Compound & System & Functional & Remark & Segregation energy ΔE_seg from a bulk Rh substitutional site (negative if bound) [eV] \\
\hline
Hf segregated at the Σ3 (112)[1-10] symmetric tilt grain boundary in fcc Rh & solute on the Rh site 1.4 Å away from the interface plane, boundary area of 0.71 nm² per solute atom & r2SCAN & this method missed its lab check & 0.11 \\